We ran DFT-PBEsol on Al3Si (space group Pm-3m) and found that its average volume per atom is 16 Å^3/atom.
We ran HSE06+BSE on NaLuO2 (space group P63/mmc) (at 2 GPa) and found that its n at 589 nm including e–h interaction is 1.997.